First-principles data

r2SCAN run on β-MoSi2, interstitial Mg (remark: a lower state may be missing; the guest may have taken a host atom's site) finished: unpaired electrons (charge 0) = 0.0
r2SCAN run on sigma-5 (310)[001] symmetric tilt grain boundary in fcc Cu with Mo impurity, replacing Cu at the most open boundary site, coverage of one solute atom per 0.81 nm² (remark: this method missed its lab check) finished: segregation energy from a substitutional site in bulk Cu (negative if bound) = -0.82 eV
harmonic transition-state theory on rev-vdW-DF2 run on dissociation of adsorbed O2 into 2 adsorbed O atoms on Al/Ni-terminated NiAl(110) (remark: this method missed its lab check on barriers; it probably has a faster way to split; no saddle, as the path falls straight to the products; a reactant or product has no intact minimum) finished: log10 of the backward rate constant in s⁻¹ (300 °C, per site at unit coverages) = -26.4
HSE06 run on ordered Ga0.125Al0.875N (Cm), Zn substitutional on Al, chemically ordered alloy, 2a site, 4 N neighbors, mean bond length 1.90 Å, elemental reservoirs (remark: not checked against measurements) finished: formation energy with Fermi level in mid gap = 3.26 eV, most stable charge with Fermi level in mid gap = -1 e, formation energy with Fermi level at valence band top (charge 0) = 5.05 eV, formation energy with Fermi level at valence band top (charge -1) = 5.87 eV
PBE0-D3(BJ)//ωB97X-D3(BJ) run on the gas-phase dissociation nBuSH → CH3CH2CH2CH2S + H, parent molecule: 1-butanethiol (remark: not checked against measurements) finished: bond dissociation energy at 0 K = 3.54 eV
ωB97X-D3(BJ) run on gaseous Ni(acac)⁺, triplet, cation of: (acetylacetonato)nickel finished: zero-point energy = 3.097 eV
r2SCAN+rVV10//rev-vdW-DF2 run on reaction Rh(EtCp)(chd)(g) + 9/2 CH3CH(CH3)OH(g) → Rh(s) + 9/2 CH3C(CH3)O(g) + 13/2 C2H4(g), chd: 1,3-cyclohexadiene (remark: this method missed its lab check, putting depositions too far uphill) finished: electronic reaction energy = 5.46 eV, reaction free energy with each gas at 1 bar (200 °C) = -0.07 eV, reaction free energy with each gas at 1 bar (300 °C) = -1.09 eV, reaction free energy with each gas at 1 bar (400 °C) = -2.09 eV
B3LYP-D4/C-PCM run on NH3-promoted aqueous-phase hydrolysis of the Al-N linkage in the Al(OH)2(H2O)-NHAl(OH)2(H2O) cluster representing AlN, microsolvated by 3 additional H2O, c(etchant) = 1 mol/L, bond hydrolysis (remark: this method missed its lab check; the metal has fewer neighbors than in many solids, so may react far more easily than its film; the metal may hold too few waters; ωB97M-V's barriers on metals are below measured ones; forms with a further bridge, which can be much lower, were left out) finished: Gibbs energy rise at 25 °C (between the two points that set ωB97M-V's barrier) = 63.4 kJ/mol